DFT results

Q: What does DFT (r2SCAN) give for orthorhombic ordered Na₀.₈Li₀.₂F (Immm, orthorhombic)?
A: The theoretical density is 2.83 g cm⁻³, the formation energy ΔE_cp relative to the most competing phases is 31 meV atom⁻¹ and the energy of cohesion is 3.99 eV/atom.

Task: estimate the r2SCAN+rVV10 result for wurtz-stannite Ag₂CdGeS₄.
Answer: volume 23 A^3/atom